[rev-vdW-DF2] CaPd4P2 (space group #136): electronic density of states near the Fermi level (within about 0.4 eV) = 0.515 states/eV per atom
[r²SCAN] Ag3CuAl3 (space group #107), Li-for-Ag substitution (next to 4 Ag, 5 Al and 4 Cu), 1 out of 15: electronic density of states near the Fermi level (within about 0.4 eV) = 0.255 states/eV per atom
[GAM] Ni3CuS8 (space group #148), Zn-for-Ni substitution, 1 out of 6 (remark: doubtful: the cells may be in different spin or electronic states, so their differences needn't come from the stated change): electronic density of states near the Fermi level (within about 0.4 eV) = 0.477 states/eV per atom
[HSE06] FeIr3AgRh11 (space group #123): electronic density of states near the Fermi level (within about 0.4 eV) = 0.786 states/eV per atom, spin polarization near EF = -1.88 %, largest local magnetic moment (spin contribution) = 3.685 μ_B
[r2SCAN+SOC] MgV6P4 (space group #187), Se-for-P substitution (6-fold site), 1 out of 12: electronic density of states near the Fermi level (within about 0.4 eV) = 0.798 states/eV per atom
[PBEsol] Au3Cu12Zn10Ag2 (space group C2/m), close pair (remark: doubtful): electronic density of states near the Fermi level (within about 0.4 eV) = 0.313 states/eV per atom, energy of the pair relative to the two isolated defects = 0.052 eV
[HSE06] Ni4AgIn (space group F-43m), Co substituting for Ni, 1 in 16: electronic density of states near the Fermi level (within about 0.4 eV) = 0.328 states/eV per atom, spin polarization near EF = -12.50 %, net μ_spin per cell = 10.9 μ_B, largest local magnetic moment (spin contribution) = 1.874 μ_B
[AM05] ScCuGe (space group #189): electronic density of states near the Fermi level (within about 0.4 eV) = 0.229 states/eV per atom
[rVV10] BiSb2GaTe6 (space group #1), neutral Sb vacancy (site 1 of 2), 30 atoms/cell: electronic density of states near the Fermi level (within about 0.4 eV) = 0.426 states/eV per atom
[r²SCAN] CuGa5O8 (space group #216), neutral Ga vacancy (6-fold site), 28 atoms/cell: electronic density of states near the Fermi level (within about 0.4 eV) = 0.144 states/eV per atom, spin polarization near EF = -91.25 %, net μ_spin per cell = 3 μ_B, largest local magnetic moment (spin contribution) = 0.825 μ_B
[LDA] MoB3 (space group #166), S-for-B substitution, 1 out of 24: electronic density of states near the Fermi level (within about 0.4 eV) = 0.251 states/eV per atom
[HSE06] YPt9Ga2 (space group #123): electronic density of states near the Fermi level (within about 0.4 eV) = 0.458 states/eV per atom
[AM05] ZrCo4Pd (space group #216): electronic density of states near the Fermi level (within about 0.4 eV) = 1.336 states/eV per atom, spin polarization near EF = -67.10 %, largest local magnetic moment (spin contribution) = 1.391 μ_B
[N12] Co2NiCuAl4 (space group #123), neutral Al vacancy, 32 atoms/cell: electronic density of states near the Fermi level (within about 0.4 eV) = 0.554 states/eV per atom, spin polarization near EF = -1.45 %, net μ_spin per cell = 1.849 μ_B, largest local magnetic moment (spin contribution) = 0.233 μ_B
[HSE06] chi-WCo3: electronic density of states near the Fermi level (within about 0.4 eV) = 0.354 states/eV per atom, spin polarization near EF = 14.06 %, largest local magnetic moment (spin contribution) = 1.188 μ_B
[r²SCAN] Ti2RhSi2 (space group P4/mbm), neutral Rh vacancy, 30-atom cell: electronic density of states near the Fermi level (within about 0.4 eV) = 0.566 states/eV per atom
[PBEsol] anti-CdI2-type Ti2O (space group #164), Gd-for-Ti substitution, 1 out of 18: electronic density of states near the Fermi level (within about 0.4 eV) = 0.528 states/eV per atom, spin polarization near EF = -4.29 %, net μ_spin per cell = 6.998 μ_B, largest local magnetic moment (spin contribution) = 6.730 μ_B
[r²SCAN] Sr2Mg3GaSn4 (space group P-4m2), neutral Sn vacancy (site 3 of 3), 30-atom cell: electronic density of states near the Fermi level (within about 0.4 eV) = 0.340 states/eV per atom
[r2SCAN+SOC] PdCu4Sb (space group F-43m), neutral Sb vacancy, 24-atom cell: electronic density of states near the Fermi level (within about 0.4 eV) = 0.389 states/eV per atom
[r²SCAN] SrPtZn (space group P4/nmm): electronic density of states near the Fermi level (within about 0.4 eV) = 0.330 states/eV per atom
[PBEsol] Mg9GaSn2 (space group P4/mmm): electronic density of states near the Fermi level (within about 0.4 eV) = 0.385 states/eV per atom
[GAM] A15 Nb3Au: electronic density of states near the Fermi level (within about 0.4 eV) = 1.237 states/eV per atom
[r²SCAN] Ca2Cu4Zn3Al (space group P-4m2), Ga substituting for Al, 1 in 4: electronic density of states near the Fermi level (within about 0.4 eV) = 0.430 states/eV per atom
[PBEsol] RuCo2NiAl4 (space group #5): electronic density of states near the Fermi level (within about 0.4 eV) = 0.407 states/eV per atom, spin polarization near EF = -0.14 %, largest local magnetic moment (spin contribution) = 0.108 μ_B